Calculated properties

indium gallium oxide (amorphous, 1 In per 1 Ga), O atom (bonded to 2 In and 2 Ga; to 2 In and 1 Ga without the defect; 3.85 Å from the defect) at interstitial H (charge -1; as H on metal; nearest metals Ga at 1.8 Å, In at 1.9 Å, In at 3.0 Å, In at 3.6 Å and In at 3.7 Å)
functional: HSE06 on r2SCAN geometries
remark: such values missed their lab check; a learned potential made the glass; usually not the lowest form at this charge; includes a lasting rearrangement of the glass
nuclear quadrupole coupling constant C_Q of ¹⁷O: -1.26 MHz

indium zinc oxide (amorphous, 2 In per 1 Zn), O atom (bonded to 3 In and 1 Zn; 3.28 Å from the defect) at an O vacancy holding one H (charge +1; as H on metal; the missing O was bonded to 3 In and 1 Zn; nearest metals In at 2.3 Å, In at 2.4 Å, In at 2.4 Å, Zn at 2.7 Å and In at 2.9 Å)
functional: HSE06 on r2SCAN geometries
remark: such values missed their lab check; a learned potential made the glass; the structure isn't a minimum in HSE06; includes a lasting rearrangement of the glass
nuclear quadrupole coupling constant C_Q of ¹⁷O: 2.43 MHz

indium zinc oxide (amorphous, 5 In per 1 Zn), O atom (bonded to 4 In at 2.13 to 2.28 Å), defect-free, quenched sample 3
functional: r2SCAN with semicore states
remark: such values missed their lab check; a learned potential made the glass
nuclear quadrupole coupling constant C_Q of ¹⁷O: 3.57 MHz

gallium zinc oxide (amorphous, 1 Ga per 1 Zn), O atom (bonded to 2 Ga and 1 Zn at 1.83 to 1.93 Å), defect-free, quenched sample 5
functional: r2SCAN with semicore states
remark: such values missed their lab check; a learned potential made the glass
nuclear quadrupole coupling constant C_Q of ¹⁷O: 5.54 MHz

indium gallium oxide (amorphous, 1 In per 2 Ga), O atom (bonded to 3 Ga; 3.08 Å from the defect) at interstitial H (charge -1; as H on metal; nearest metals Ga at 1.7 Å, Ga at 1.9 Å, In at 3.3 Å, Ga at 3.4 Å and Ga at 3.4 Å)
functional: LAK on r2SCAN geometries
remark: such values missed their lab check; a learned potential made the glass; usually not the lowest form at this charge
nuclear quadrupole coupling constant C_Q of ¹⁷O: 5.02 MHz

amorphous indium gallium zinc oxide with an atomic ratio of In:Ga:Zn = 4:1:1, O atom (bonded to 2 In and 1 Ga at 1.82 to 2.22 Å), defect-free, quenched sample 7
functional: r2SCAN with semicore states
remark: such values missed their lab check; a learned potential made the glass
nuclear quadrupole coupling constant C_Q of ¹⁷O: 4.69 MHz

amorphous In-Ga-Zn oxide (In:Ga:Zn = 1:3:2), O atom (bonded to 2 Ga and 1 Zn; 2.06 Å from the defect) at an O vacancy holding two H (charge +2; as one H on metal and a hydroxyl; the missing O was bonded to 1 Ga and 3 Zn; nearest metals Zn at 1.8 Å, Zn at 1.9 Å, Ga at 2.2 Å, Zn at 2.9 Å and Ga at 3.3 Å)
functional: LAK on r2SCAN geometries
remark: such values missed their lab check; a learned potential made the glass
nuclear quadrupole coupling constant C_Q of ¹⁷O: 4.39 MHz

amorphous indium gallium zinc oxide with an atomic ratio of In:Ga:Zn = 2:1:3, O atom (bonded to 1 In, 1 Ga and 1 Zn; 2.86 Å from the defect) at an O vacancy (charge 0; the missing O was bonded to 1 Ga and 2 Zn; nearest metals Ga at 1.4 Å, Zn at 1.5 Å, Zn at 2.1 Å, Zn at 3.1 Å and In at 3.5 Å)
functional: DFT (r2SCAN)
remark: such values missed their lab check; a learned potential made the glass
nuclear quadrupole coupling constant C_Q of ¹⁷O: 3.21 MHz
η (EFG): 0.52

gallium zinc oxide (amorphous, 5 Ga per 1 Zn), O atom (bonded to 3 Ga and 1 Zn at 1.88 to 2.39 Å), defect-free, quenched sample 5
functional: LAK on r2SCAN geometries
remark: such values missed their lab check; a learned potential made the glass
nuclear quadrupole coupling constant C_Q of ¹⁷O: 2.86 MHz

indium gallium oxide (amorphous, 3 In per 1 Ga), O atom (bonded to 2 In and 1 Ga at 2.04 to 2.22 Å), defect-free, quenched sample 8
functional: r2SCAN with semicore states
remark: such values missed their lab check; a learned potential made the glass
nuclear quadrupole coupling constant C_Q of ¹⁷O: 5.03 MHz

amorphous In-Ga-Zn oxide (In:Ga:Zn = 10:1:1), O atom (bonded to 2 In and 1 Ga at 1.85 to 2.24 Å), defect-free, quenched sample 5
functional: r2SCAN with semicore states
remark: such values missed their lab check; a learned potential made the glass
nuclear quadrupole coupling constant C_Q of ¹⁷O: -2.93 MHz

gallium zinc oxide (amorphous, 1 Ga per 5 Zn), O atom (bonded to 4 Zn; 3.85 Å from the defect) at interstitial H (charge +1; as a hydroxyl; nearest metals Zn at 2.4 Å, Zn at 2.4 Å, Zn at 2.5 Å, Zn at 2.6 Å and Zn at 2.8 Å)
functional: DFT (r2SCAN)
remark: such values missed their lab check; a learned potential made the glass; includes a lasting rearrangement of the glass
nuclear quadrupole coupling constant C_Q of ¹⁷O: -1.67 MHz
η (EFG): 0.81

amorphous indium gallium zinc oxide with an atomic ratio of In:Ga:Zn = 1:3:6, O atom (bonded to 1 In, 1 Ga and 2 Zn; 2.79 Å from the defect) at interstitial H (charge -1; as H on metal; nearest metals Zn at 1.6 Å, Zn at 1.8 Å, Ga at 2.5 Å, Zn at 3.1 Å and In at 3.2 Å)
functional: LAK on r2SCAN geometries
remark: such values missed their lab check; a learned potential made the glass; usually not the lowest form at this charge
nuclear quadrupole coupling constant C_Q of ¹⁷O: 1.48 MHz

amorphous indium gallium zinc oxide with an atomic ratio of In:Ga:Zn = 3:2:1, O atom (bonded to 2 Ga and 1 Zn at 1.86 to 1.99 Å), defect-free, quenched sample 3
functional: LAK on r2SCAN geometries
remark: such values missed their lab check; a learned potential made the glass
nuclear quadrupole coupling constant C_Q of ¹⁷O: 5.31 MHz

indium gallium oxide (amorphous, 2 In per 1 Ga), O atom (bonded to 1 In and 3 Ga; 3.34 Å from the defect) at an O vacancy (charge +2; the missing O was bonded to 3 In; nearest metals In at 1.8 Å, In at 2.1 Å, In at 2.5 Å, In at 3.3 Å and Ga at 3.3 Å)
functional: HSE06 on r2SCAN geometries
remark: such values missed their lab check; a learned potential made the glass; includes a lasting rearrangement of the glass
nuclear quadrupole coupling constant C_Q of ¹⁷O: 2.61 MHz

amorphous indium gallium zinc oxide with an atomic ratio of In:Ga:Zn = 2:1:1, O atom (bonded to 2 In and 2 Zn; 3.20 Å from the defect) at an O vacancy with one H 2.6 Å away (charge -1; as H on metal; the missing O was bonded to 2 In and 2 Zn; the metals nearest to the vacant site are Zn at 1.6 Å, In at 1.9 Å, In at 2.1 Å, Zn at 2.5 Å and Zn at 3.5 Å)
functional: DFT (r2SCAN)
remark: such values missed their lab check; a learned potential made the glass; metals trap two of the electrons, and in HSE06 such forms are almost never as stable as charge +1
nuclear quadrupole coupling constant C_Q of ¹⁷O: 1.69 MHz
η (EFG): 0.89

amorphous In-Zn oxide (In:Zn = 1:5), O atom (bonded to 2 In and 2 Zn; 2.96 Å from the defect) at interstitial H (charge +1; as a hydroxyl; nearest metals Zn at 2.2 Å, Zn at 2.3 Å, Zn at 2.4 Å, Zn at 2.5 Å and Zn at 2.6 Å)
functional: DFT (r2SCAN)
remark: such values missed their lab check; a learned potential made the glass
nuclear quadrupole coupling constant C_Q of ¹⁷O: 2.16 MHz
η (EFG): 0.88

amorphous In-Ga oxide (In:Ga = 1:5), O atom (bonded to 1 In and 2 Ga at 1.82 to 2.05 Å), defect-free, quenched sample 6
functional: LAK on r2SCAN geometries
remark: such values missed their lab check; a learned potential made the glass
nuclear quadrupole coupling constant C_Q of ¹⁷O: 4.92 MHz

amorphous In-Ga-Zn oxide (In:Ga:Zn = 2:1:2), O atom (bonded to 3 In and 1 Ga at 1.89 to 2.35 Å), defect-free, quenched sample 5
functional: r2SCAN with semicore states
remark: such values missed their lab check; a learned potential made the glass
nuclear quadrupole coupling constant C_Q of ¹⁷O: 2.95 MHz

amorphous In-Ga-Zn oxide (In:Ga:Zn = 1:4:1), O atom (bonded to 3 Ga at 1.86 to 1.91 Å), defect-free, quenched sample 7
functional: r2SCAN with semicore states
remark: such values missed their lab check; a learned potential made the glass
nuclear quadrupole coupling constant C_Q of ¹⁷O: 4.36 MHz

glassy Ga2O3, O atom (bonded to 3 Ga; 2.76 Å from the defect) at an O vacancy (charge +2; the missing O was bonded to 3 Ga; nearest metals Ga at 1.7 Å, Ga at 2.0 Å, Ga at 2.8 Å, Ga at 3.3 Å and Ga at 3.3 Å)
functional: LAK on r2SCAN geometries
remark: such values missed their lab check; a learned potential made the glass; includes a lasting rearrangement of the glass
nuclear quadrupole coupling constant C_Q of ¹⁷O: 3.71 MHz

gallium zinc oxide (amorphous, 2 Ga per 1 Zn), O atom (bonded to 1 Ga and 3 Zn; 2.68 Å from the defect) at an O vacancy holding two H (charge 0; as two H on metals; the missing O was bonded to 2 Ga and 2 Zn; nearest metals Zn at 1.7 Å, Ga at 2.0 Å, Ga at 2.2 Å, Zn at 2.4 Å and Zn at 3.5 Å)
functional: DFT (r2SCAN)
remark: such values missed their lab check; a learned potential made the glass
nuclear quadrupole coupling constant C_Q of ¹⁷O: 1.87 MHz
η (EFG): 0.54

amorphous indium gallium zinc oxide with an atomic ratio of In:Ga:Zn = 1:2:1, O atom (bonded to 2 Ga and 1 Zn; 2.88 Å from the defect) at an O vacancy (charge 0; the missing O was bonded to 1 In and 2 Ga; nearest metals Ga at 1.6 Å, Ga at 1.6 Å, In at 2.9 Å, Ga at 3.1 Å and Zn at 3.1 Å)
functional: HSE06 on r2SCAN geometries
remark: such values missed their lab check; a learned potential made the glass
nuclear quadrupole coupling constant C_Q of ¹⁷O: -5.09 MHz

gallium zinc oxide (amorphous, 1 Ga per 2 Zn), O atom (bonded to 2 Ga and 1 Zn; 3.45 Å from the defect) at interstitial H (charge +1; as a hydroxyl; nearest metals Zn at 2.5 Å, Ga at 2.5 Å, Zn at 2.6 Å, Zn at 2.9 Å and Zn at 3.1 Å)
functional: LAK on r2SCAN geometries
remark: such values missed their lab check; a learned potential made the glass
nuclear quadrupole coupling constant C_Q of ¹⁷O: 4.51 MHz